compound & symmetry & functional & formation energy [eV per atom] \\
\hline
CuAlSeS & P$\bar{4}$ & GGA-PBEsol & -0.71 \\